First-principles data

In<sub>3</sub>PAsSb(100) [Imm2] (8.6 Å film) was studied in r²SCAN, where its electron affinity equals 3.85 eV.
A sheet of SnGeSSe3 [Pm] (1 layer) was studied in rev-vdW-DF2 (remark: doubtful), where its electron affinity equals 5.69 eV.
Within HSE06@PBE, InGaO<sub>3</sub>(0001) [R-3] (18.8 Å film) is found to have an electron affinity of 4.18 eV.
Within GGA-PBE, ordered In<sub>0.8</sub>Al<sub>0.2</sub>As(010) [Cm] (6.5 Å film) is found to have an electron affinity of 4.50 eV.
Within LDA, the (11-20) surface of CdHg2S3 [P3m1] (8.5 Å film) is found to have an electron affinity of 5.08 eV.
Within GGA-PBEsol, titanium orthosilicate(100) [Cmmm] (12.5 Å film) is found to have an electron affinity of 6.34 eV.
Within WC, the (110) surface of AgInTe2 [I-42d] (9.1 Å film) is found to have an electron affinity of 4.14 eV.
Within PBE+D3(BJ), ordered Ge<sub>0.5</sub>Si<sub>0.5</sub>O<sub>2</sub>(001) [C2] (12.7 Å film) is found to have an electron affinity of 5.30 eV.
Within RPBE, the (100) surface of Cu3In2AlO6 [C2/m] (5.1 Å film) is found to have an electron affinity of 4.06 eV.
Cd<sub>2</sub>PCl(11-20) [R3m] (8.6 Å film) was studied in WC, where its electron affinity equals 4.36 eV.
A (101) film of BaZn2As2 (about 8 Å thick (on the ordered crystal's own axes)) was studied in r2SCAN+D4, where its electron affinity equals 3.68 eV.
Within vdW-DF-C09, a sheet of ScGe<sub>2</sub>SbSe<sub>5</sub> [P3m1] (1 layer) (remark: doubtful) is found to have an electron affinity of 4.15 eV.
indium(III) phosphide(110) (8.4 Å film) was studied in GGA-PBE, where its electron affinity equals 4.03 eV. As measured, it has an electron affinity of 4.38 eV (single crystal, (110) face, photoelectric threshold minus gap).
ScCu<sub>3</sub>In<sub>2</sub>O<sub>6</sub>(010) [C2/m] (4.9 Å film) was studied in GGA-PBEsol, where its electron affinity equals 3.87 eV.
Within PW91, magnesia(001) (17.0 Å film) is found to have an electron affinity of 1.65 eV. As measured, MgO (Fm-3m) has an electron affinity of 1 eV.
A sheet of MoSSe [P6<sub>3</sub>mc] (4 layers) was studied in r2SCAN+rVV10 (remark: doubtful), where its electron affinity equals 3.70 eV.
Within LDA, a sheet of Sb<sub>2</sub>Se<sub>2</sub>Te [R3m] (1 layer) (remark: doubtful) is found to have an electron affinity of 4.75 eV.
indium sulphide(0001) [R-3c] (6.0 Å film) was studied in GGA-PBE, where its electron affinity equals 4.68 eV.
ordered Ga<sub>0.75</sub>Al<sub>0.25</sub>As(010) [Cm] (8.1 Å film) was studied in SCAN, where its electron affinity equals 3.85 eV.
Within HSE06@PBE, silicon dioxide(110) [C222<sub>1</sub>] (13.2 Å film) is found to have an electron affinity of 3.94 eV. In experiments on SiO2 (phase not stated), the electron affinity is 0.9 eV.
CdHgSSe(11-20) [R3m] (8.4 Å film) was studied in PBE+D3, where its electron affinity equals 4.46 eV.
A sheet of 6R-PbI2 [R-3m] (2 layers) was studied in HSE, where its electron affinity equals 3.61 eV.
The (001) surface of HfSnO4 [P2/c] (10.6 Å film) was studied in PBE+rVV10L, where its electron affinity equals 3.84 eV.
Mg<sub>2</sub>ZnO<sub>3</sub>(001) [Immm] (18.1 Å film) was studied in GGA-PBE, where its electron affinity equals 2.92 eV.